DFT results

| crystal | space group | case | functional | result |
|---|---|---|---|---|
| As2 Ge1 Te4 | R-3m | +2% uniaxial strain along [11-20] | rev-vdW-DF2 | E_strained − E_unstrained 2.286 meV per atom; uniaxial stress (+ tensile, − compressive) 1.310 GPa |
| Ge1 Si1 Ta1 | P3_112 | -2.4% uniaxial strain along [0001], other dimensions held | PET-OMAD-S (machine-learned potential) | E_strained − E_unstrained 10.67 meV per atom; uniaxial stress (+ tensile, − compressive) -9.823 GPa |
| orthorhombic tridymite (SiO2) | C2221 | +2.4% biaxial strain in the (010) plane | MACE-MPA-0 (machine-learned potential) | E_strained − E_unstrained 2.895 meV per atom; average in-plane stress (tensile positive) 1.024 GPa |
| Cu2 O3 Sr1 | Cmmm | +3% uniaxial strain along [001] | MACE-MPA-0 (machine-learned potential) | E_strained − E_unstrained 3.354 meV per atom; uniaxial stress (+ tensile, − compressive) 2.490 GPa |
| Fe2 Mn1 Ni2 Pt1 | P4mm | -1% biaxial strain in the (001) plane | MACE-MPA-0 (machine-learned potential) | E_strained − E_unstrained 1.224 meV per atom; average in-plane stress (tensile positive) -1.579 GPa |
| Cd1 Cu2 Ge1 Te4 | I-42m | +1% uniaxial strain along [001] | PET-OMat-S (machine-learned potential) | E_strained − E_unstrained 0.298 meV per atom; uniaxial stress (+ tensile, − compressive) 0.319 GPa |
| rutile GeO2 | P42/mnm | -0.5% uniaxial strain along [100] | rigid-ion Morse (force field) | E_strained − E_unstrained 0.247 meV per atom; uniaxial stress (+ tensile, − compressive) -1.697 GPa |
| ordered Hg0.75Zn0.25S0.5Te0.5 | P3m1 | -2.4% biaxial strain in the (0001) plane | Stillinger-Weber (force field) | E_strained − E_unstrained 8.798 meV per atom; average in-plane stress (tensile positive) -2.246 GPa |